Calculated properties

formula  space group  theory  remark  formation energy [eV per atom]  measured
tetragonal ZrCo2P2  #139  DFT-r2SCAN  -  -0.9  -
tetragonal HfNi2Si2  #139  DFT-r2SCAN  -  -0.8  -
tetragonal SrMg6In2  #123  PET-OMat-S (machine-learned potential)  -  -0.1  -
Ag2ZnVTe4  I-4  DFT-r2SCAN  -  -0.3  -
antiperovskite Fe3PtN  -  TPSS  -  -0.1  -
trigonal SnSi5C6  #156  r²SCAN+D3(BJ)  -  -0.1  -
trigonal Hf2VSe4Te2  #156  DFT-r2SCAN  doubtful: it includes the strain energy of another functional's geometry  -1.1  -
orthorhombic HfPb2GeO8  #44  DFT (LDA)  doubtful: it includes the strain energy of another functional's geometry  -2.0  -
orthorhombic Ba2BeAs2  #36  r²SCAN+SOC  -  -1.0  -
tetragonal Cr6MnCoSn4  #107  DFT-PBEsol  doubtful  0.3  -
monoclinic Rh3Cu6In2Sn  #12  DFT-r2SCAN  -  -0.2  -
tetragonal In3Sn  #139  DFT-HSE06  doubtful: it relaxed to a cell whose proportions differ from the given one's by over 8%  0.0  -
hexagonal SrCu2Ga3  #191  DFT-r2SCAN  -  -0.3  -
trigonal Sn3TiS2Se3  #156  DFT-HSE06  doubtful: it includes the strain energy of another functional's geometry  -0.4  -
BaGaAlTe4  P4/nbm  r²SCAN+D3(BJ)-ATM  -  -1.0  -
Zr5TaAu2  P-4m2  DFT-r2SCAN  -  -0.3  -
hexagonal Ba3Pb3Sr2Ta4O18  #174  r²SCAN+rVV10  -  -2.9  -
orthorhombic In3Al2NSb4  #44  DFT-HSE06  doubtful: it includes the strain energy of another functional's geometry  -0.2  -
monoclinic Li2CdI4  #12  DFT-PBEsol  -  -1.1  -
orthorhombic AgCuSn  #26  DFT-r2SCAN  -  0.2  -
trigonal SrRu2O6  #162  MACE-MPA-0 (machine-learned potential)  -  -1.6  -
cubic ScZrMn4  #216  DFT-HSE06  doubtful  0.1  -
orthorhombic Ga2AlAs3  #36  DFT-r2SCAN  -  -0.5  -
monoclinic CaYLiS3  #12  r²SCAN+rVV10  -  -2.3  -
rhombohedral In7P4Sb3  #160  DFT-PBEsol  -  -0.1  -
rhombohedral Ba2SrY4O9  #146  DFT (LDA)  doubtful: it includes the strain energy of another functional's geometry  -3.5  -
tetragonal ordered Mg0.4Zn0.6O  #139  mBEEF  doubtful: it includes the strain energy of another functional's geometry  -2.1  -
tetragonal AgBSe2  #122  DFT-PBEsol  -  -0.1  -
rhombohedral AuSn2Sb  #160  PET-OMAD-S (machine-learned potential)  -  0.0  -
monoclinic KRbLaYTe2S2  #10  DFT (LDA)  -  -1.7  -
monoclinic Na2S5  #12  DFT-PBEsol  -  -0.5  Na2S5 (Pnma): formation enthalpy -410 kJ/mol, or -0.61 eV/atom (298.15 K)
ScAt3  Cmcm  PET-MAD-S 1.6+D3(BJ) (machine-learned potential)  doubtful: it relaxed to a cell whose proportions differ from the given one's by over 8%  -1.2  -